- ordered InSe0.75S0.25 [P63/mmc]: a fit to the RPA's screening (on r2SCAN's bands) inverse range of the screening 1.17 Å⁻¹
- KCOF3 (potassium trifluoromethoxide) [P21/c]: a fit to the RPA's screening (on r2SCAN's bands) inverse range of the screening 1.48 Å⁻¹
- Cl1 Sb1 Se2 Sn1 [Pnma]: a fit to the RPA's screening (on r2SCAN's bands) inverse range of the screening 1.16 Å⁻¹
- Al2Si2O7 [C2/c]: a fit to the RPA's screening (on r2SCAN's bands) inverse range of the screening 1.44 Å⁻¹
- Pb3(AsO4)2 (lead(II) arsenate) [R-3m]: a fit to the RPA's screening (on r2SCAN's bands) inverse range of the screening 1.33 Å⁻¹
- Ba5 Ga6 O14 [Cmc21]: a fit to the RPA's screening (on r2SCAN's bands) inverse range of the screening 1.34 Å⁻¹
- ZnMoO4 (zinc molybdate) [P-1]: a fit to the RPA's screening (on r2SCAN's bands) inverse range of the screening 1.32 Å⁻¹
- La1 S3 Sb1 [P21/c]: a fit to the RPA's screening (on r2SCAN's bands) inverse range of the screening 1.24 Å⁻¹
- Tb2SiO4Se [Pbcm]: a fit to the RPA's screening (on r2SCAN's bands) inverse range of the screening 1.37 Å⁻¹
- Cd1 Cu2 Ge1 S2 Te2 [C2]: a fit to the RPA's screening (on r2SCAN's bands) inverse range of the screening 1.22 Å⁻¹
- orthorhombic perovskite sodium tantalate [Pnma]: a fit to the RPA's screening (on r2SCAN's bands) inverse range of the screening 1.34 Å⁻¹
- Cd1 K2 O4 Sn1 [P2/c]: a fit to the RPA's screening (on r2SCAN's bands) inverse range of the screening 1.41 Å⁻¹
- HfSe2 [P-3m1]: a fit to the RPA's screening (on r2SCAN's bands) inverse range of the screening 1.28 Å⁻¹
- alpha-cadmium diphosphide: a fit to the RPA's screening (on r2SCAN's bands) inverse range of the screening 1.22 Å⁻¹
- Li4 O8 Sn3 [R-3m]: a fit to the RPA's screening (on r2SCAN's bands) inverse range of the screening 1.37 Å⁻¹
- KNb3O8 (potassium triniobate) [P21/m]: a fit to the RPA's screening (on r2SCAN's bands) inverse range of the screening 1.34 Å⁻¹
- β-NaFeO2-type zinc germanium nitride: a fit to the RPA's screening (on r2SCAN's bands) inverse range of the screening 1.42 Å⁻¹
- Cd2 O5 Te1 [C2/c]: a fit to the RPA's screening (on r2SCAN's bands) inverse range of the screening 1.41 Å⁻¹
- triclinic CaGe2O5: a fit to the RPA's screening (on r2SCAN's bands) inverse range of the screening 1.44 Å⁻¹
- Al14 Mg3 O24 [Cm]: a fit to the RPA's screening (on r2SCAN's bands) inverse range of the screening 1.46 Å⁻¹
- Ag2 Ba1 S4 Sn1 [I222]: a fit to the RPA's screening (on r2SCAN's bands) inverse range of the screening 1.26 Å⁻¹
- Ca2V2O7 (calcium pyrovanadate) [P-1]: a fit to the RPA's screening (on r2SCAN's bands) inverse range of the screening 1.38 Å⁻¹
- As6 Cu1 Ga7 Te2 [P-4m2]: a fit to the RPA's screening (on r2SCAN's bands) inverse range of the screening 1.18 Å⁻¹
- YHfF7 [P21]: a fit to the RPA's screening (on r2SCAN's bands) inverse range of the screening 1.39 Å⁻¹